DFT results

compound	symmetry	system	functional	remark	Huang Rhys factor (charge 0, from the geometry of charge -1)	effective phonon energy (charge 0, along the 0/-1 configuration coordinate) [meV]	Huang Rhys factor (charge -1, from the geometry of charge 0)	effective phonon energy (charge -1, along the 0/-1 configuration coordinate) [meV]
quartz (SiO2)	P3221, No. 154	Be_Si, total spin moment of 0 μB in the 0 charge state and 1 μB in the -1 charge state	HISS	the spin is unsure; a lower electronic state was found; one vibration describes it poorly; such values missed their lab check	70	42	270	19